* PbTe2 (I4/mcm), (100) surface, 10.3 Å film: DFT-r2SCAN ionization energy 4.77 eV
* Ag-Cu compound Ag₈Cu (P3̄1m), (0001) facet, 6.9 Å film: BEEF-vdW (remark: doubtful) near-Fermi-level density of states (DOS, window half-width ≈ 0.2 eV) 0.268 states/eV per atom
* indium gallium aluminum arsenide (In₂Ga₂Al₃As₇) (Cm): DFT (LDA) calculated ε(lowest unoccupied) − ε(highest occupied) 0.146 eV
* sodium platinum selenide (Na₂PtSe₂) (Cmc2₁): DFT (LDA) cell volume per atom 21.1 Å³ per atom
* Zr5RuFe4 (P4/mmm), (110) surface, 4.5 Å film: DFT-HSE06 (remark: doubtful: it includes the strain energy of another functional's geometry) surface energy 1.66 J/m²
* La-Ir-Ni compound La₂Ir₅Ni₅ (Pmmm), iridium-site platinum (Pt_Ir) (next to 4 Ir and 4 Ni), 1 in 10: DFT-r2SCAN lattice parameter a 4.022 angstrom, lattice constant b 5.263 angstrom, unit-cell parameter c 8.986 angstrom, average bond length at the dopant site (8 nearest neighbors) 2.601 angstrom, atomic volume change ΔΩ/Ω0 0.284 %
* lutetium pyrosilicate (P4₁2₁2), neutral vacant oxygen site (Va_O) (site 2 of 4), 44-atom cell, from the pure elements: DFT-PBEsol defect formation enthalpy ΔHf 6.13 eV
* scandium iron silicide (ScFe₄Si₂) (P4₂/mnm), neutral vacant silicon site (Va_Si), 28-atom cell, from the pure elements: DFT-HSE06 (remark: doubtful: it includes the strain energy of another functional's geometry) defect formation enthalpy ΔHf 1.49 eV
* Ir8Cu (I4/mmm), (110) surface, 17.2 Å film: DFT-r2SCAN near-Fermi-level density of states (DOS, window half-width ≈ 0.2 eV) 1.147 states/eV per atom
* yttrium scandium indium nitride (YSc₃In₂N₆) (P3̄m1), neutral vacant nitrogen site (Va_N) (next to 3 In and 3 Y), 36-atom cell, from the pure elements: DFT-PBEsol defect formation enthalpy ΔHf 2.46 eV
* Co1 H6 K2 O8 P2 (C2/m), oxygen-site nitrogen (N_O) (2-fold site), 1 in 16: r2SCAN+rVV10 energy of substitution 3.35 eV
* double perovskite barium calcium tungstate (Fm3̄m), (110) facet, 8.9 Å film: DFT-r2SCAN EA 2.61 eV